DFT results

We ran RPBE on the orthorhombic B3 Co1 Mn1 (010) surface (space group Cmcm) (slab: large) and found that its RPBE ΔE_ads(*Cl) is -0.28 eV. We ran RPBE on the AlTi4N3 MAX phase (10-10) surface and found that its RPBE ΔE_ads(*Cl) is -1.818 eV.